Crystal; Symmetry; System; Theory; Remark; ω_max(Γ) [cm^-1]
Mg2ScCu3; P4/mmm; lattice parameters set to Mg2ScPd3 values; HSE; without LO-TO splitting; 278